DFT results

compound  theory  result
protolytic cleavage of a ligand from TiCl4 by HN(CH3)2 yielding Ti(N(CH3)2)Cl3 and HCl in the gas phase  ωB97X-D3(BJ)  Ti-Cl distance (reacting bond in the first reactant) 2.16 Å; Ti-Cl Mayer bond order (reacting bond in the first reactant) 1.20; Hirshfeld charge on the Ti in the first reactant 0.42 e; H-N distance (reacting bond in the second reactant) 1.01 Å; H-N Mayer bond order (reacting bond in the second reactant) 0.98
gas-phase silylation reaction Ti(CH3)Cl3 + SiH4 → Ti(SiH3)(CH3)Cl2 + HCl  ωB97X-D3(BJ)  Ti-Cl distance (reacting bond in the first reactant) 2.17 Å; Ti-Cl Mayer bond order (reacting bond in the first reactant) 1.15; Hirshfeld charge on the Ti in the first reactant 0.45 e; H-Si distance (reacting bond in the second reactant) 1.48 Å; H-Si Mayer bond order (reacting bond in the second reactant) 0.96